Calculated properties

* orthorhombic CaSnTi₂O₆ (Amm2): LDA hole effective mass (harmonic mean over directions) 1.015 m0, G_VRH 50.45 GPa, aggregate Young's modulus Y (VRH) 129.6 GPa, isotropic Poisson ratio (VRH) 0.284, vL (polycrystal) 5.894 km/s
* monoclinic NaLiAu₂Pb₂Te₄ (P2): HSE06 lattice constant a 7.799 Å, b-axis lattice constant 4.961 Å, lattice constant c 8.185 Å, theoretical density 7.184 g/cm³, average nearest-neighbor distance ⟨dNN⟩ 2.795 Å, conventional unit-cell parameter β 100.1 °
* In2PAs (P3m1), +2.4% biaxial strain in the (0001) plane: r²SCAN (remark: without LO-TO splitting) highest optical phonon frequency at Γ 319 cm^-1
* Ca2Bi2AlBO8 (Cm): PBEsol+D3 (remark: doubtful) hole effective mass (harmonic mean over directions) 1.499 m0
* rhombohedral CaCdO₂ (R3̄m): r²SCAN bulk elastic modulus 131 GPa
* cubic Al₃Si (Pm3̄m): LDA V/N 15.1 Å³ per atom
* tetragonal AgGa₅Te₈ (P4̄2m): HSE06 calculated minimum direct band gap 1.048 eV
* monoclinic diphosphorus trisulfide (P2₁/c), at the lattice parameters of As₂S₃: PET-OMat-S+D3(BJ) (machine-learned potential) (remark: without LO-TO splitting) highest optical phonon frequency at Γ 479 cm^-1
* tetragonal Hf₂SnGeO₈ (I4̄m2): MACE-MPA-0+D3(BJ) (machine-learned potential) enthalpy of formation -2.69 eV/atom
* YHfZr2N (P4/mmm), on the lattice of ScHfZr2N: optB88-vdW D(E) averaged from about 0.2 eV below to about 0.2 eV above EF 0.948 states/eV per atom
* orthorhombic V₆Pd₂CuAu (Amm2): r²SCAN theoretical density 9.356 g/cm³, average nearest-neighbor distance ⟨dNN⟩ 2.571 Å, lattice constant a 4.268 Å, b-axis lattice constant 4.272 Å, lattice constant c 15.17 Å, average nearest-neighbor distance around Cu (CN = 14) 2.841 Å
* Ca8SeSTe6 (Pmm2): PET-MAD-S 1.6 (machine-learned potential) Debye temperature from elastic wave velocities 175.1 K
* trigonal CsScCdBr₆ (P312): evGW0@r2SCAN calculated minimum direct band gap 6.310 eV
* triclinic ZrWSn₂Se₃S₅ (P1): r²SCAN enthalpy of formation -0.74 eV/atom
* Rb (Fddd): HSE06 (remark: doubtful: it includes the strain energy of another functional's geometry) energy relative to bcc 57.33 meV per atom
* CsNa2As (R3m): LDA calculated E_gap 0.00 eV
* orthorhombic potassium calcium bromide (Cmcm), -1.5% biaxial strain parallel to (001): r²SCAN min. optical phonon freq. at Γ (imag. as negative) 42.51 cm^-1
* rhombohedral CaRhF₆ (R3̄): r²SCAN V/N 14.6 Å³ per atom
* hexagonal LuYPd₄Al₂ (P6̄m2): HISS D(E) averaged from about 0.2 eV below to about 0.2 eV above EF 0.456 states/eV per atom
* cubic Li₂BeSi (F4̄3m): PBEsol average electron effective mass 0.43 m0
* CaLa2Ir (R-3m): HSE06 calculated E_gap 0.00 eV
* orthorhombic Ta₃Mn₃Ir₃Al₂Tl (Imm2), -0.75% biaxial strain parallel to (001): r²SCAN distance from Al to its farthest first-shell neighbor 2.639 Å, lattice strain perpendicular to the (001) planes 0.704 %
* rhombohedral InAl₄P₅ (R3m): r2SCAN+SOC V/N 21.5 Å³ per atom
* Sc2NiTl (P4/mmm): PBEsol bulk elastic modulus 91 GPa